nitrided 4H-SiC(11-20)/SiO2 stack, added C atom (bonded to 1 O at 1.41 Å, 2 N at 1.53 to 1.55 Å and 1 C at 1.58 Å; 0.9 Å into the 4H-SiC from the interface) at C on Si's site (charge 0; 0.9 Å into the 4H-SiC from the interface) in a stack by HSE06 hybrid DFT (remark: one small model of the interface) → intrinsic-atomic-orbital (IAO) charge of C (ground state) 0.46 e